amorphous Al2SiO5 network, reaction Al-O + H2O → Al-OH + H-O of one molecule with one Al-O bond, at one 1.87 Å bond picked as typical, with the attacked Al bonded to 5 O, and the leaving O to 4 Al at angles of 84°, 123° and 138° to the bond
functional: r2SCAN+rVV10
remark: this method missed its lab check on reaction energies; a learned potential made the glass; other bonds change too; the search is unsure in glasses with a metal
energy change on reaction, starting from the free gas and the gas-free glass (negative when favoured): 0.56 eV

a-Si3N4 slab terminated by NH2 (4.3 nm⁻²) and NH (4.3 nm⁻²), reaction HCOOH → O2CH* + H* (by O-H scission, opening one of the surface's Si-N bonds), 1.16 nm² cell
functional: HSE06-D3(BJ)//r2SCAN+rVV10
remark: not checked against measurements; its edge-sharing tetrahedra may be unusually reactive; one patch of a glass that a learned potential made; the slab has a lower form
reaction energy from the separated reactants to the adsorbed products: -0.85 eV

Ru(acac)2 + O → Ru(CH3C(O)CHC(CH2)O)(acac) + OH (all species adsorbed on Ru(10-15)), acac: acetylacetonate
functional: RPBE//rev-vdW-DF2
remark: this method puts whole depositions too far uphill
reaction energy for separately adsorbed reactants and products: -0.25 eV

amorphous SiO2 with 4.1 OH/nm², reaction [C4H9O3P]H* + Hf(NEtMe)4 → [C4H9O3P]Hf(NEtMe)3* + HNEtMe (Hf(NEtMe)4 = tetrakis(ethylmethylamido)hafnium) at a full inhibitor layer of butylphosphonic acid (bound by BuPO3H2 + OH* → PC4H10O3* + H2O; 3.4 per nm²), less one molecule per cell,, 1.45 nm² cell
functional: ωB97M-V//r2SCAN+rVV10
remark: not checked against measurements; a chelated product may be lower; one patch of a glass that a learned potential made; the slab has a lower form
reaction energy from the separated reactants to the adsorbed products: -3.12 eV
ΔE_r for non-interacting reactants going to non-interacting products: -2.33 eV